wurtzite AlN (P63mc), Si on Al's site, charge +1, C3v symmetry by HSE06 at r2SCAN's lattice → interatomic distance d_Si–N from the defect Si, averaged over 4 adjacent N atoms 1.776 Å
wurtzite gallium(III) nitride, iron substitutional on gallium adjacent to a silicon substitutional on gallium, defect charge +1, C1 point symmetry by r2SCAN meta-GGA → interatomic distance d_Si–N from the defect Si, averaged over 4 adjacent N atoms 1.780 Å, total magnetic moment (spin contribution) 5 Bohr magnetons